| compound | space group | case | method | remark | result |
|---|---|---|---|---|---|
| PtTmP | P-6m2, hexagonal | - | r2SCAN | - | ΔE_f -1.50 eV/atom |
| AlKSe2 | I-42d, tetragonal | - | DD-RSH-CAM with spin-orbit coupling | - | computed excess of the smallest direct bandgap over the fundamental bandgap at the DD-RSH-CAM level 0.00 eV |
| AlKGe | P4/nmm, tetragonal | - | r2SCAN | - | density 3.02 g/cm^3; decomposition energy (negative if stable) -85 meV atom⁻¹; cohesive energy of the solid 3.05 eV/atom; DOS at E_F 0.15 per eV per atom |
| (100) IrBa2 surface | P42/mnm, tetragonal | - | PBE | - | surface energy 0.42 J/m^2 |
| (100) ReTi surface | Pm-3m, cubic | - | PBE | - | surface energy 2.81 J/m^2 |
| La2MnRuGa2 | P-4m2 | - | r2SCAN | - | maximum atomic magnetic moment μ_max 3.61 Bohr magnetons; saturation magnetization 0.00 T; absolute spin polarisation at the Fermi level 0.0 %; energy of the lowest non-ferromagnetic order relative to the ferromagnetic state -13.8 meV per magnetic atom |
| Y2BaSi3O10 | P21/m, monoclinic | - | r2SCAN | - | density 4.27 g/cm^3; decomposition energy (negative if stable) -9 meV atom⁻¹; cohesive energy of the solid 6.73 eV/atom |
| Ba2Pb2Ti3O10 | Fmm2 | (100) surface | r2SCAN+rVV10 | - | VBM depth below vacuum 5.28 eV |
| Pt/Ir/Ru(0001) at −1.5% strain, 300 °C, 10000 Pa | - | - | RPBE | counted from water less hydrogen | ΔE(O*) 2.29 eV |
| ilmenite-type ZnGeO3 | R-3 | - | HSE06 | - | ΔE_f -1.64 eV/atom |
| rutile NiF2 | P42/mnm | - | r2SCAN | - | weighted surface energy of the Wulff shape 0.83 J/m^2; area fraction of the dominant facet family in the Wulff shape 46 %; equilibrium morphology flatness 1; elongation of the equilibrium crystal shape 1.11; particle sphericity from the Wulff construction 0.92; E_f of a 5 nm nanoparticle -2.181 eV/atom |
| HfScF7 | P42nm, tetragonal | - | r2SCAN | - | atomic volume 13.7 Å³/atom |